At the r2SCAN meta-GGA level, a (001) slab of TmNiGe2 (space group Cmcm) (terminated by TmNiGe2 over TmNiGe2) shows a Tm surface-atom displacement along the outward normal, referenced to the slab center of -0.21 Å, a Ni surface-atom displacement along the outward normal, referenced to the slab center of -0.06 Å and a Ge surface-atom displacement along the outward normal, referenced to the slab center of 0.12 Å.
At the HSE06 hybrid DFT level, Cr on Zn's site in ZnTe (space group F-43m) shows a zero-phonon transition energy for hole capture by the q = -1 defect of 1.29 eV, an E_rel (h⁺ capture at q = -1) of 0.13 eV, a PL band maximum ħω_max for radiative capture of a VBM hole in charge state -1 of 1.16 eV and a FWHM at room temperature of the luminescence from hole capture by a centre of charge -1 of 0.19 eV.
According to r2SCAN meta-GGA, the (011) surface of SrErCuS3 (space group Cmcm) (ending in Cu over S, from the bulk band edges) (remark: 4f levels left out) has an ionization energy of 5.5 eV.
According to r2SCAN meta-GGA, a (001) slab of Sr2GaNbO6 (space group I4/m) (terminated by Sr2O2 over GaNbO4, from the bulk band edges) has a CBM depth below vacuum of 0.4 eV.
According to r2SCAN meta-GGA, a neutral Ge vacancy in Y2CdGe2 (space group P4/mbm) (Ge-rich) has a formation energy E_f of 1.9 eV.
According to r2SCAN meta-GGA, a (001) slab of CaPtSb (space group Pnma) (terminated by Ca over PtSb) has an isotropic part of the surface stress tensor (positive for tension) of 0.7 N/m.
According to HSE06 hybrid DFT, a Ta-on-Hf substitution complexed with a Sr-on-Hf substitution in ferroelectric orthorhombic HfO2 (remark: Sr_Hf–Ta_Hf(-7) may not be converged; some electrons of Sr_Hf–Ta_Hf(-7) may be the host's own; some electrons of Ta_Hf(-5) may be the host's own; Ta_Hf(-5) may not be converged) has a pairing energy for n-type limit, E_F = E_c (positive means attraction) of -1.17 eV.
According to r²SCAN with HSE06 band edges, a Ti-on-Ta substitution in Sr2InTaO6 (space group C2/m) (remark: further charges may be stable) has a zero-phonon line energy E_ZPL for capture of an electron by the defect with charge 0 of 4.56 eV, a Franck–Condon relaxation energy on electron trapping by the 0 charge state of 1.27 eV, a mean phonon energy of the q → q − 1 electron-capture transition with q = 0 of 52 meV, a lower bound on the electron–phonon coupling strength (Huang–Rhys S) for electron capture at defect charge 0 of 24.3, a classical electron capture barrier for charge state 0 of 2.13 eV and a photoluminescence peak energy for radiative recombination of a conduction-band electron with the defect in charge state 0 of 3.29 eV.
According to r²SCAN with HSE06 band edges, a vacant O site in wolframite InTaO4 (site 4g at 0.24 0.12 0.6) (remark: further charges may be stable) has a zero-phonon transition energy for hole capture by the q = 0 defect of 3.22 eV, an E_rel (h⁺ capture at q = 0) of 1.17 eV, a mean energy of the phonons coupled to hole capture by a centre of charge 0 of 48 meV, a lower-bound Huang-Rhys factor for capture of a hole by the defect with charge 0 of 24.5, a classical barrier ΔE_b for non-radiative hole capture in the 0 charge state of 0.90 eV and a PL band maximum ħω_max for radiative capture of a VBM hole in charge state 0 of 2.05 eV.
According to r²SCAN with HSE06 band edges, Ga on Ge's site in Ge3N4 (space group P31c) (site 6c at 0.09 0.83 0.3, in equilibrium with the phases into which the crystal would decompose) (remark: further charges may be stable) has a formation energy at the VBM for charge state 0 of 1.89 eV and a formation energy at the VBM for charge state -1 of 2.86 eV.
At the r²SCAN with HSE06 band edges level, a Si antisite on the Mg site in diopside (CaMgSi2O6) (remark: further charges may be stable) shows a FWHM at room temperature of the luminescence from hole capture by a centre of charge 0 of 0.89 eV.
At the HSE06 hybrid DFT level, Gd on Cu's site in Cu2HfSe3 (space group C2/m) (site 4i at 0.29 0 0.56) (remark: 4f levels left out) shows a (2+/+) thermodynamic transition level above the valence band edge of 1.04 eV, a (2+/+) thermodynamic transition level below the conduction band edge of 0.23 eV, a (+/0) thermodynamic transition level above the valence band edge of 1.21 eV and a (+/0) thermodynamic transition level below the conduction band edge of 0.06 eV.